Calculated properties

DFT-HSE06 predicts that monoclinic intermetallic Ti2W(010) in P21/m (d_slab = 11.2 Å) (remark: doubtful: it includes the strain energy of another functional's geometry) has a surface formation energy of 2.28 J m⁻². DFT (LDA) gives cubic intermetallic Ti3Ga(111) in Pm-3m (d_slab = 13.7 Å) (remark: doubtful: it includes the strain energy of another functional's geometry) a surface formation energy of 2.16 J m⁻². DFT-r2SCAN predicts that the (001) surface plane of monoclinic scandium molybdenum carbide (Sc2Mo2C3) in C2/m (d_slab = 5.2 Å) has a surface formation energy of 2.11 J m⁻². DFT-HSE06 gives cubic intermetallic MnRuCoGa(110) in F-43m (d_slab = 4.1 Å) (remark: doubtful: it includes the strain energy of another functional's geometry) a surface formation energy of 1.22 J m⁻².